First-principles data

| compound | space group | case | functional | result | lab value |
|---|---|---|---|---|---|
| Na2CdPb | F-43m | - | HSE06 | theoretical E_g^SOC 0.00 eV | - |
| Cs2Li2SrBr6 | C2/m | - | r²SCAN+rVV10 | average QTAIM atomic volume of Cs 41.7 Å3; average QTAIM atomic volume of Li 4.1 Å3; average QTAIM atomic volume of Sr 19.2 Å3; average QTAIM atomic volume of Br 47.4 Å3 | - |
| Sc3IrGa3Sn2 | P-62m | Mössbauer signal from 119Sn nuclei | r2SCAN | Sn Mössbauer isomer shift with respect to CaSnO3 or SnO2 1.74 mm/s; electric quadrupole splitting at the tin nucleus 1.09 mm/s; electric field gradient V_zz at Sn -13.1 ×10²¹ V/m²; asymmetry parameter η of the Sn EFG tensor 0.00 | - |
| molybdenum trioxide | Pna21 | - | GW (G₀W₀@r²SCAN) | theoretical E_g 3.37 eV | MoO3 (Pnma): optical gap = 3.1 eV (commercial sample, approximate, optical absorption edge) |
| CaZn2Ga2 | I4/mmm | - | r2SCAN | resistivity–mean free path product along the worst axis 13.5 ×10⁻¹⁶ Ω m² | - |
| Cs2Mn3S4 | Ibam | - | r²SCAN+rVV10 | stiffness coefficient c11 59.2 GPa; stiffness coefficient c12 20.5 GPa; stiffness coefficient c13 18.2 GPa; stiffness coefficient c22 59.0 GPa; stiffness coefficient c23 22.8 GPa; stiffness coefficient c33 50.8 GPa | - |
| TiNi9Zn2 | P4/mmm | - | r2SCAN | incompressibility 200 GPa | - |
| Ac2InCrS6 | P21/c | - | r2SCAN | modulus of the Cr atomic spin moment with SO coupling 2.76 μB; net spin moment with SOC 3.00 μB per formula unit | - |